{"formula": "V_O filled by one H in low-density amorphous InGaZnO4 (mass density 5.53 g/cm³)", "xc": "HISS", "remark": "a learned potential made the glass; not checked against measurements", "standard deviation over sites of the lowest single-hop barrier (charge +1, H moves among the metals) [eV]": 0.93, "standard deviation over sites of the lowest single-hop barrier (charge +1, from H on metal to a hydroxyl) [eV]": 0.28}
{"formula": "hydrogen interstitial (H_i) in amorphous Ga-Zn oxide with Ga:Zn = 1:1", "xc": "DD-PBE0", "remark": "a learned potential made the glass; not checked against measurements", "standard deviation over sites of the lowest single-hop barrier (charge +1, the proton moves to another O) [eV]": 0.29}
{"formula": "hydrogen interstitial (H_i) in amorphous In-Zn oxide with In:Zn = 2:1", "xc": "HISS", "remark": "a learned potential made the glass; not checked against measurements", "standard deviation over sites of the lowest single-hop barrier (charge +1, the proton moves to another O) [eV]": 0.36}
{"formula": "an O vacancy in amorphous In-Zn oxide (In:Zn = 1:1)", "xc": "HISS", "remark": "a learned potential made the glass; not checked against measurements", "standard deviation over sites of the lowest single-hop barrier (charge +2, the vacancy moves) [eV]": 0.43}
{"formula": "O vacancy with two H inside, in amorphous InZnO (cation ratio In:Zn = 1:5)", "xc": "HSE06 hybrid DFT", "remark": "a learned potential made the glass; not checked against measurements; a larger cell would probably lower r2SCAN's barrier at most sites", "standard deviation over sites of the lowest single-hop barrier (charge 0, from two H on metals to one H on metal and a hydroxyl) [eV]": 0.36}